Relaxed structures from a DFT study of these cases:
- the reaction Zr(N2H4)* + N2H4(g) → Zr(N2H4)2* at the added Zr atom (originally bonded to 6 F) on β-ZrF4(100) with one added ZrF4 unit
- the reaction Zr(N2H4)2* + 4 F* → ZrF4(N2H4)2(g) at the added Zr atom (originally bonded to 6 F) on β-ZrF4(100) with one added ZrF4 unit
- the reaction Zr* + 4 F* → ZrF4(g) at the added Zr atom (originally bonded to 6 F) on β-ZrF4(100) with one added ZrF4 unit
- the reaction Zr* + 4 F* + 2 N2H4(g) → ZrF4(N2H4)2(g) at the added Zr atom (originally bonded to 6 F) on β-ZrF4(100) with one added ZrF4 unit
- the etch reaction ZrF4(s) + 2 N2H4(g) → ZrF4(N2H4)2(g) of bulk ZrF4 (C2/c)
- the added Zr atom (originally bonded to 6 F) carrying 1 N2H4 on β-ZrF4(100) with one added ZrF4 unit
- the added Zr atom (originally bonded to 6 F) carrying 2 N2H4 on β-ZrF4(100) with one added ZrF4 unit

They can include metastable forms and reference structures, such as a clean host or a free molecule. Learned potentials proposed many of the starting structures, and made any amorphous part.

A slab (132 F, 8 H, 4 N and 33 Zr atoms), relaxed in r2SCAN+rVV10 with the first 54 atoms held:
177
Lattice="12.5928 0 0 3.1541 12.1914 0 0 0 35" pbc="T T F"
F 8.293 0.229 6.013
F 3.203 1.425 6
F 3.574 6.325 6.014
F 11.076 7.521 6
F 10.513 4.226 6.604
F 6.764 6.041 6.618
F 5.794 10.322 6.604
F 14.638 12.137 6.617
F 1.495 4.386 6.896
F 9.369 10.482 6.896
F 5.878 0.895 7.079
F 13.751 6.991 7.079
F 4.005 3.724 7.285
F 11.879 9.819 7.285
Zr 4.113 1.719 7.613
Zr 2.83 5.574 7.57
Zr 11.987 7.815 7.613
Zr 10.704 11.67 7.57
F 10.845 2.102 8.087
F 6.126 8.197 8.088
F 8.74 5.354 8.188
F 4.021 11.45 8.188
F 11.486 5.972 8.32
F 6.767 12.068 8.32
F 4.787 5.819 8.4
F 12.66 11.915 8.4
Zr 11.532 0.152 8.48
Zr 10.416 4.125 8.471
Zr 6.812 6.248 8.48
Zr 5.697 10.221 8.471
F 7.436 0.999 9.049
F 2.662 2.151 9
F 2.717 7.094 9.049
F 10.536 8.247 9.001
F 0.376 1.393 9.327
F 5.309 2.244 9.284
F 8.855 3.015 9.265
F 12.305 3.808 9.312
F 6.688 4.335 9.289
F 8.249 7.488 9.327
F 13.182 8.34 9.285
F 4.135 9.111 9.265
F 7.586 9.904 9.312
F 14.561 10.431 9.289
F 2.225 4.56 9.396
F 10.1 10.656 9.396
F 10.72 0.757 10.428
Zr 7.088 2.545 10.386
Zr 1.327 2.974 10.4
F 10.132 5.055 10.414
F 6.001 6.853 10.428
Zr 2.369 8.641 10.386
Zr 9.201 9.069 10.4
F 5.413 11.15 10.414
F 6.199 0.962 11.441
F 1.828 1.188 11.449
F 11.016 9.47 11.416
F 8.64 1.64 11.486
F 3.097 3.332 11.481
F 5.62 3.492 11.546
F 8.032 4.051 11.459
F 13.385 4.639 11.542
F 14.062 7.063 11.457
F 9.711 7.301 11.457
F 3.923 7.742 11.509
F 3.317 10.143 11.473
F 8.688 10.734 11.547
F 12.287 2.449 11.566
F 7.56 8.555 11.57
F 13.511 9.566 11.562
Zr 9.384 5.392 12.34
Zr 4.665 11.482 12.343
F 12.217 0.088 12.374
Zr 10.608 1.464 12.363
F 10.305 3.489 12.371
F 7.49 6.187 12.351
Zr 5.896 7.559 12.374
F 5.58 9.583 12.403
F 6.667 11.804 12.745
F 12.974 11.778 12.749
F 5.08 5.7 12.766
F 11.389 5.7 12.765
F 2.675 5.158 13.113
Zr 12.156 9.917 13.15
F 10.572 11.323 13.115
F 4.601 1.791 13.153
Zr 4.297 3.814 13.154
Zr 13.389 5.981 13.176
F 12.479 7.9 13.24
Zr 8.676 12.089 13.167
F 10.376 8.974 13.754
F 2.226 7.339 13.938
F 1.515 0.638 13.965
F 6.877 1.292 13.966
F 9.293 1.79 13.962
F 2.66 2.815 14.031
F 13.081 4.015 14.025
F 8.639 4.309 13.994
F 9.359 6.71 13.986
F 4.617 7.905 14.029
F 14.132 9.754 14.043
F 8.267 10.193 14.016
F 11.803 1.854 14.08
F 6.212 3.669 14.056
F 7.112 7.922 14.102
F 3.945 10.416 14.078
F 4.868 0.226 15.144
Zr 0.985 2.293 15.12
Zr 7.821 2.733 15.107
F 4.12 4.593 15.082
F 12.779 6.225 15.109
Zr 8.9 8.456 15.087
Zr 3.069 8.8 15.096
F 12.022 10.63 15.087
F 10.766 7.766 15.883
F 9.789 10.107 16.041
F 8.188 0.92 16.134
F 9.596 3.126 16.136
F 13.893 8.255 16.125
F 0.211 0.652 16.185
F 2.638 1.389 16.238
F 3.523 7.052 16.242
F 6.074 2.318 16.254
F 1.896 3.8 16.257
F 4.831 9.239 16.295
F 7.466 4.377 16.355
F 8.394 6.915 16.437
F 7.484 9.216 16.414
F 12.157 3.039 16.474
F 15.222 10.246 16.541
F 13.342 11.888 16.938
Zr 3.33 5.117 17.021
Zr 4.54 1.177 17.07
F 5.393 5.452 17.11
Zr 12.372 7.236 17.108
Zr 11.228 11.239 17.088
F 11.478 5.392 17.229
F 14.061 5.95 17.285
F 6.261 0.071 17.443
F 4.048 3.184 17.401
F 12.152 9.428 17.403
F 6.855 11.459 17.379
Zr 15.131 11.845 17.834
Zr 10.699 3.481 17.937
Zr 7.286 5.777 17.867
F 6.244 7.582 17.907
Zr 6.002 9.667 17.91
F 4.485 11.286 18.088
F 9.17 4.914 18.176
F 10.62 7.538 18.371
F 11.779 1.56 18.478
F 9.977 10.089 18.521
F 9.328 2.355 18.63
F 3.448 5.315 18.891
F 13.073 7.511 18.899
F 11.75 11.799 18.852
F 4.38 1.175 18.955
F 7.617 9.505 19.188
F 8.23 6.997 19.33
F 6.727 4.771 19.367
F 4.932 9.204 19.407
F 14.578 10.962 19.419
F 11.438 4.14 19.582
Zr 9.493 8.588 19.768
H 12.297 8.789 19.909
H 11.731 10.306 20.188
H 10.775 6.073 20.441
N 11.616 9.324 20.458
N 10.361 6.821 21.001
H 8.729 5.718 21.32
F 9.077 9.189 21.547
H 11.119 7.187 21.588
N 11.93 9.097 21.846
N 9.424 6.171 21.909
H 12.834 9.512 22.052
H 8.935 6.925 22.386
H 11.225 9.586 22.388

A slab (132 F, 8 H, 4 N and 33 Zr atoms), relaxed in r2SCAN+rVV10 with the first 54 atoms held:
177
Lattice="12.5928 0 0 3.1541 12.1914 0 0 0 35" pbc="T T F"
F 8.293 0.229 6.013
F 3.203 1.425 6
F 3.574 6.325 6.014
F 11.076 7.521 6
F 10.513 4.226 6.604
F 6.764 6.041 6.618
F 5.794 10.322 6.604
F 14.638 12.137 6.617
F 1.495 4.386 6.896
F 9.369 10.482 6.896
F 5.878 0.895 7.079
F 13.751 6.991 7.079
F 4.005 3.724 7.285
F 11.879 9.819 7.285
Zr 4.113 1.719 7.613
Zr 2.83 5.574 7.57
Zr 11.987 7.815 7.613
Zr 10.704 11.67 7.57
F 10.845 2.102 8.087
F 6.126 8.197 8.088
F 8.74 5.354 8.188
F 4.021 11.45 8.188
F 11.486 5.972 8.32
F 6.767 12.068 8.32
F 4.787 5.819 8.4
F 12.66 11.915 8.4
Zr 11.532 0.152 8.48
Zr 10.416 4.125 8.471
Zr 6.812 6.248 8.48
Zr 5.697 10.221 8.471
F 7.436 0.999 9.049
F 2.662 2.151 9
F 2.717 7.094 9.049
F 10.536 8.247 9.001
F 0.376 1.393 9.327
F 5.309 2.244 9.284
F 8.855 3.015 9.265
F 12.305 3.808 9.312
F 6.688 4.335 9.289
F 8.249 7.488 9.327
F 13.182 8.34 9.285
F 4.135 9.111 9.265
F 7.586 9.904 9.312
F 14.561 10.431 9.289
F 2.225 4.56 9.396
F 10.1 10.656 9.396
F 10.72 0.757 10.428
Zr 7.088 2.545 10.386
Zr 1.327 2.974 10.4
F 10.132 5.055 10.414
F 6.001 6.853 10.428
Zr 2.369 8.641 10.386
Zr 9.201 9.069 10.4
F 5.413 11.15 10.414
F 6.197 0.963 11.446
F 1.821 1.189 11.449
F 11.019 9.479 11.404
F 8.639 1.639 11.486
F 3.099 3.327 11.482
F 5.62 3.49 11.549
F 8.031 4.049 11.464
F 13.387 4.636 11.549
F 14.071 7.064 11.464
F 9.714 7.302 11.455
F 3.926 7.744 11.508
F 13.505 9.574 11.544
F 3.316 10.143 11.475
F 8.698 10.741 11.54
F 12.284 2.45 11.563
F 7.562 8.555 11.573
Zr 9.384 5.393 12.343
Zr 4.665 11.482 12.345
F 12.214 0.088 12.381
Zr 10.607 1.464 12.364
F 10.303 3.489 12.371
F 7.492 6.188 12.353
Zr 5.896 7.56 12.372
F 5.583 9.585 12.404
F 6.668 11.82 12.729
F 12.969 11.778 12.747
F 5.082 5.7 12.768
F 11.389 5.698 12.759
F 2.677 5.152 13.113
Zr 12.159 9.911 13.134
F 10.57 11.315 13.143
F 4.602 1.793 13.168
Zr 4.299 3.815 13.158
Zr 13.387 5.979 13.184
F 12.485 7.9 13.22
Zr 8.676 12.087 13.169
F 10.374 8.958 13.724
F 1.517 0.64 13.968
F 6.875 1.3 13.959
F 9.297 1.79 13.966
F 2.655 2.818 14.033
F 8.653 4.309 14.009
F 9.365 6.716 13.987
F 2.223 7.31 13.964
F 4.607 7.903 14.021
F 14.157 9.731 14.001
F 8.216 10.173 13.961
F 11.81 1.868 14.076
F 6.218 3.678 14.06
F 13.085 4.034 14.05
F 7.099 7.912 14.109
F 3.954 10.419 14.079
Zr 0.987 2.294 15.126
Zr 7.822 2.734 15.113
F 4.123 4.585 15.094
F 12.724 6.259 15.105
Zr 8.89 8.474 15.068
Zr 3.068 8.796 15.09
F 12.088 10.591 15.082
F 4.866 0.218 15.152
F 9.783 10.243 15.846
F 10.737 7.848 15.927
F 8.163 0.887 16.11
F 13.898 8.256 16.123
F 0.205 0.655 16.18
F 2.643 1.386 16.243
F 9.58 3.075 16.175
F 6.068 2.312 16.252
F 1.909 3.788 16.275
F 3.535 7.057 16.254
F 4.835 9.245 16.278
F 7.466 4.371 16.373
F 8.378 6.916 16.402
F 7.522 9.245 16.429
F 12.155 3.05 16.472
F 15.213 10.265 16.511
Zr 3.337 5.119 17.03
Zr 11.21 11.199 17.036
F 13.308 11.896 16.993
Zr 4.543 1.174 17.073
F 5.394 5.462 17.146
Zr 12.362 7.254 17.119
F 11.467 5.415 17.221
F 14.057 5.956 17.254
F 4.053 3.173 17.433
F 12.2 9.432 17.41
F 6.845 11.468 17.385
F 6.255 0.073 17.472
Zr 15.125 11.842 17.829
Zr 7.317 5.792 17.887
F 6.261 7.599 17.906
Zr 5.991 9.667 17.901
Zr 10.723 3.496 17.956
F 4.483 11.286 18.079
F 9.19 4.906 18.175
F 9.901 9.949 18.231
F 10.652 7.551 18.427
F 11.809 1.547 18.474
F 9.387 2.365 18.716
F 3.408 5.303 18.905
F 13.114 7.507 18.908
F 11.626 11.723 18.859
F 4.42 1.138 18.981
F 7.577 9.566 19.216
F 8.284 7.031 19.293
F 6.733 4.761 19.355
F 4.905 9.2 19.386
F 14.592 10.943 19.414
F 11.603 4.1 19.542
Zr 9.478 8.685 19.793
H 12.4 8.941 20.055
H 10.28 11.399 20.056
H 8.685 11.411 20.447
H 11.821 6.941 20.488
N 11.555 8.937 20.626
N 9.568 10.927 20.617
N 11.18 7.579 20.954
H 11.612 9.543 21.445
F 8.788 8.586 21.606
H 11.163 7.43 21.956
N 9.982 11.005 21.994
H 9.93 11.969 22.31
H 9.313 10.455 22.522

A slab (132 F, 8 H, 4 N and 33 Zr atoms), relaxed in r2SCAN+rVV10 with the first 54 atoms held:
177
Lattice="12.5928 0 0 3.1541 12.1914 0 0 0 35" pbc="T T F"
F 8.293 0.229 6.013
F 3.203 1.425 6
F 3.574 6.325 6.014
F 11.076 7.521 6
F 10.513 4.226 6.604
F 6.764 6.041 6.618
F 5.794 10.322 6.604
F 14.638 12.137 6.617
F 1.495 4.386 6.896
F 9.369 10.482 6.896
F 5.878 0.895 7.079
F 13.751 6.991 7.079
F 4.005 3.724 7.285
F 11.879 9.819 7.285
Zr 4.113 1.719 7.613
Zr 2.83 5.574 7.57
Zr 11.987 7.815 7.613
Zr 10.704 11.67 7.57
F 10.845 2.102 8.087
F 6.126 8.197 8.088
F 8.74 5.354 8.188
F 4.021 11.45 8.188
F 11.486 5.972 8.32
F 6.767 12.068 8.32
F 4.787 5.819 8.4
F 12.66 11.915 8.4
Zr 11.532 0.152 8.48
Zr 10.416 4.125 8.471
Zr 6.812 6.248 8.48
Zr 5.697 10.221 8.471
F 7.436 0.999 9.049
F 2.662 2.151 9
F 2.717 7.094 9.049
F 10.536 8.247 9.001
F 0.376 1.393 9.327
F 5.309 2.244 9.284
F 8.855 3.015 9.265
F 12.305 3.808 9.312
F 6.688 4.335 9.289
F 8.249 7.488 9.327
F 13.182 8.34 9.285
F 4.135 9.111 9.265
F 7.586 9.904 9.312
F 14.561 10.431 9.289
F 2.225 4.56 9.396
F 10.1 10.656 9.396
F 10.72 0.757 10.428
Zr 7.088 2.545 10.386
Zr 1.327 2.974 10.4
F 10.132 5.055 10.414
F 6.001 6.853 10.428
Zr 2.369 8.641 10.386
Zr 9.201 9.069 10.4
F 5.413 11.15 10.414
F 14.085 7.053 11.448
F 9.711 7.298 11.445
F 6.188 0.982 11.456
F 1.838 1.193 11.458
F 8.638 1.617 11.483
F 3.103 3.354 11.484
F 5.612 3.494 11.543
F 8.037 4.021 11.474
F 3.926 7.746 11.512
F 10.994 9.429 11.452
F 3.319 10.145 11.469
F 8.665 10.754 11.515
F 12.286 2.456 11.56
F 13.416 4.63 11.575
F 7.55 8.562 11.55
F 13.514 9.582 11.569
Zr 9.386 5.392 12.335
F 7.495 6.169 12.295
F 12.225 0.099 12.356
Zr 10.607 1.467 12.356
F 10.298 3.482 12.363
Zr 5.891 7.558 12.37
F 5.581 9.594 12.419
Zr 4.667 11.481 12.351
F 5.088 5.699 12.809
F 11.395 5.679 12.768
F 6.673 11.809 12.777
F 13.004 11.78 12.772
F 10.592 11.317 13.002
F 12.46 7.891 13.145
Zr 12.164 9.923 13.146
F 4.626 1.791 13.215
Zr 4.3 3.807 13.163
F 2.686 5.179 13.198
Zr 13.393 6.003 13.195
Zr 8.696 12.079 13.156
F 9.379 6.757 13.938
F 2.214 7.409 13.922
F 1.487 0.608 13.989
F 6.914 1.215 14.04
F 9.295 1.793 13.966
F 2.602 2.8 13.96
F 6.271 3.634 14.017
F 8.671 4.338 14.018
F 7.133 7.875 14.014
F 10.507 9.015 13.976
F 8.372 10.169 13.975
F 11.803 1.872 14.071
F 13.061 4.067 14.083
F 4.631 7.942 14.053
F 3.871 10.402 14.067
F 14.004 9.739 14.161
Zr 0.971 2.304 15.116
Zr 7.845 2.748 15.122
F 4.172 4.445 15.119
F 12.753 6.331 15.118
Zr 8.856 8.406 15.121
F 11.93 10.879 15.078
F 4.906 0.18 15.153
Zr 3.081 8.801 15.159
F 10.611 7.638 16.022
F 9.63 3.13 16.126
F 7.219 9.197 16.099
F 12.772 0.701 16.228
F 2.655 1.374 16.187
F 6.068 2.282 16.233
F 3.571 6.952 16.153
F 9.692 10.055 16.21
F 8.252 0.955 16.252
F 1.934 3.764 16.251
F 14.042 8.21 16.265
F 7.454 4.326 16.397
F 8.238 6.869 16.359
F 12.169 3.093 16.481
F 4.674 9.265 16.468
F 15.077 10.42 16.472
Zr 4.528 1.17 17.013
Zr 3.346 5.095 17.046
Zr 11.196 11.203 17.002
F 12.136 9.394 17.089
F 5.388 5.439 17.17
Zr 12.37 7.255 17.173
F 14.063 5.908 17.281
F 6.924 11.436 17.251
F 4.05 3.135 17.449
F 11.496 5.421 17.378
F 6.291 0.075 17.516
F 13.121 11.773 17.634
Zr 6.155 9.642 17.949
Zr 15.217 11.83 17.919
Zr 10.716 3.449 17.964
Zr 7.311 5.753 17.956
F 6.267 7.563 17.966
F 4.578 11.371 18.095
F 9.18 4.822 18.162
F 8.171 9.23 18.344
F 11.834 1.562 18.483
F 10.708 7.759 18.528
F 9.365 2.246 18.599
F 10.649 10.468 18.79
F 4.332 1.081 18.929
F 3.406 5.254 18.92
F 13.171 7.61 18.87
F 6.702 4.629 19.348
F 8.353 6.889 19.271
F 4.904 9.156 19.314
F 11.417 4.042 19.641
F 14.95 11.077 19.623
H 8.632 11.585 19.565
Zr 9.499 8.74 19.943
N 6.904 10.703 20.019
N 8.324 10.88 20.23
H 6.418 11.585 20.177
H 10.262 6.043 20.535
H 12.305 6.768 20.729
H 6.598 10.024 20.716
N 10.353 6.891 21.092
F 8.046 8.49 21.22
F 10.653 9.57 21.244
H 8.487 11.252 21.163
N 11.734 6.93 21.555
H 11.9 7.904 21.797
H 9.779 6.729 21.917

A slab (132 F, 8 H, 4 N and 33 Zr atoms), relaxed in r2SCAN+rVV10 with the first 54 atoms held:
177
Lattice="12.5928 0 0 3.1541 12.1914 0 0 0 35" pbc="T T F"
F 8.293 0.229 6.013
F 3.203 1.425 6
F 3.574 6.325 6.014
F 11.076 7.521 6
F 10.513 4.226 6.604
F 6.764 6.041 6.618
F 5.794 10.322 6.604
F 14.638 12.137 6.617
F 1.495 4.386 6.896
F 9.369 10.482 6.896
F 5.878 0.895 7.079
F 13.751 6.991 7.079
F 4.005 3.724 7.285
F 11.879 9.819 7.285
Zr 4.113 1.719 7.613
Zr 2.83 5.574 7.57
Zr 11.987 7.815 7.613
Zr 10.704 11.67 7.57
F 10.845 2.102 8.087
F 6.126 8.197 8.088
F 8.74 5.354 8.188
F 4.021 11.45 8.188
F 11.486 5.972 8.32
F 6.767 12.068 8.32
F 4.787 5.819 8.4
F 12.66 11.915 8.4
Zr 11.532 0.152 8.48
Zr 10.416 4.125 8.471
Zr 6.812 6.248 8.48
Zr 5.697 10.221 8.471
F 7.436 0.999 9.049
F 2.662 2.151 9
F 2.717 7.094 9.049
F 10.536 8.247 9.001
F 0.376 1.393 9.327
F 5.309 2.244 9.284
F 8.855 3.015 9.265
F 12.305 3.808 9.312
F 6.688 4.335 9.289
F 8.249 7.488 9.327
F 13.182 8.34 9.285
F 4.135 9.111 9.265
F 7.586 9.904 9.312
F 14.561 10.431 9.289
F 2.225 4.56 9.396
F 10.1 10.656 9.396
F 10.72 0.757 10.428
Zr 7.088 2.545 10.386
Zr 1.327 2.974 10.4
F 10.132 5.055 10.414
F 6.001 6.853 10.428
Zr 2.369 8.641 10.386
Zr 9.201 9.069 10.4
F 5.413 11.15 10.414
F 6.2 0.96 11.44
F 1.835 1.191 11.448
F 11.023 9.463 11.409
F 8.64 1.638 11.485
F 3.095 3.342 11.486
F 5.622 3.494 11.545
F 8.033 4.048 11.459
F 13.388 4.64 11.54
F 14.051 7.061 11.452
F 9.71 7.299 11.457
F 3.92 7.74 11.508
F 3.317 10.143 11.472
F 12.29 2.449 11.567
F 7.558 8.552 11.564
F 13.514 9.56 11.571
F 8.686 10.725 11.557
Zr 9.383 5.39 12.34
Zr 4.668 11.484 12.342
F 12.221 0.09 12.369
Zr 10.607 1.462 12.366
F 10.306 3.487 12.37
F 7.487 6.183 12.35
Zr 5.898 7.559 12.372
F 5.579 9.584 12.398
F 6.67 11.798 12.749
F 5.077 5.701 12.768
F 11.388 5.696 12.775
F 12.981 11.776 12.759
F 4.603 1.793 13.136
F 2.674 5.159 13.136
Zr 12.148 9.916 13.149
F 10.579 11.334 13.086
Zr 4.3 3.815 13.158
Zr 13.39 5.98 13.173
Zr 8.678 12.094 13.169
F 12.466 7.897 13.26
F 10.353 8.987 13.739
F 2.226 7.366 13.903
F 1.517 0.64 13.966
F 6.871 1.282 13.99
F 9.286 1.791 13.96
F 2.669 2.812 14.04
F 13.075 3.997 14.007
F 8.642 4.308 13.996
F 9.354 6.705 13.981
F 4.627 7.907 14.03
F 11.797 1.845 14.086
F 6.22 3.663 14.055
F 7.126 7.94 14.084
F 14.109 9.767 14.063
F 8.295 10.225 14.062
F 3.942 10.415 14.072
F 4.838 0.259 15.139
Zr 0.985 2.299 15.12
Zr 7.824 2.737 15.117
F 4.133 4.577 15.09
F 12.841 6.192 15.123
Zr 8.906 8.444 15.094
Zr 3.068 8.799 15.084
F 11.966 10.626 15.088
F 10.825 7.725 15.799
F 8.192 0.934 16.148
F 9.611 3.128 16.131
F 13.898 8.25 16.135
F 0.216 0.653 16.183
F 1.887 3.84 16.245
F 3.514 7.039 16.207
F 9.796 10.006 16.152
F 2.626 1.416 16.258
F 6.073 2.33 16.266
F 4.814 9.219 16.314
F 7.483 4.378 16.37
F 8.398 6.915 16.434
F 7.45 9.21 16.381
F 12.167 3.04 16.485
F 15.224 10.246 16.513
F 13.354 11.872 16.862
Zr 3.335 5.127 17.024
Zr 4.538 1.188 17.067
F 5.399 5.472 17.093
Zr 12.364 7.244 17.103
Zr 11.241 11.243 17.099
F 11.487 5.396 17.251
F 14.078 5.995 17.349
F 6.254 0.046 17.397
F 4.036 3.191 17.415
F 12.176 9.429 17.424
F 6.839 11.474 17.369
Zr 15.114 11.832 17.814
Zr 10.698 3.48 17.937
Zr 7.289 5.781 17.888
F 6.245 7.588 17.927
Zr 6.011 9.674 17.905
F 4.466 11.267 18.082
F 9.191 4.938 18.191
F 10.489 7.608 18.225
F 11.731 1.537 18.468
F 9.299 2.4 18.64
F 10.072 10.187 18.651
F 11.825 11.91 18.801
F 3.48 5.331 18.893
F 4.431 1.167 18.956
F 12.851 7.416 18.978
F 7.691 9.533 19.115
F 6.709 4.701 19.32
F 14.536 10.88 19.347
F 8.214 6.984 19.361
F 5.032 9.252 19.471
F 11.478 4.076 19.589
Zr 9.514 8.585 19.752
H 12.256 9.425 20.052
H 11.434 6.563 20.207
H 10.004 5.86 20.557
H 11.245 11.297 20.622
N 10.565 6.695 20.727
N 11.482 9.316 20.707
H 11.805 8.666 21.428
N 11.297 10.601 21.362
F 8.928 8.824 21.572
H 10.394 10.563 21.827
N 10.927 6.835 22.113
H 11.235 5.937 22.473
H 10.088 7.114 22.611

A molecule (4 F, 8 H, 4 N and 1 Zr atoms), relaxed in r2SCAN+rVV10:
17
pbc="F F F"
Zr -0.533 -1.342 -0.685
F 0.286 -2.092 -2.265
F -1.965 -2.505 -0.153
F -1.502 0.148 -1.525
F 0.838 -1.836 0.644
N -0.904 0.147 1.181
N -2.025 1.043 1.108
H -0.012 0.637 1.274
H -1.018 -0.433 2.006
H -1.792 1.921 1.557
H -2.183 1.216 0.121
N 1.248 0.336 -1.012
N 1.934 0.688 0.201
H 1.873 -0.04 -1.723
H 0.812 1.17 -1.389
H 2.122 -0.195 0.669
H 2.82 1.137 -0.008

A molecule (4 F, 8 H, 4 N and 1 Zr atoms), relaxed in r2SCAN+rVV10:
17
pbc="F F F"
Zr -0.807 0.699 -1.211
F -2.698 0.623 -1.574
F -0.836 1.495 0.595
F -0.153 -0.772 -2.325
F -0.039 2.189 -2.174
N 1.512 0.423 -0.448
N 1.701 0.388 0.976
H 1.87 -0.439 -0.843
H 2.011 1.194 -0.89
H 2.646 0.671 1.213
H 1.054 1.075 1.351
N -1.151 -1.257 0.175
N -0.988 -1.255 1.633
H -2.108 -1.566 0.011
H -0.587 -2.027 -0.174
H 0.003 -1.054 1.762
H -1.431 -0.386 1.923
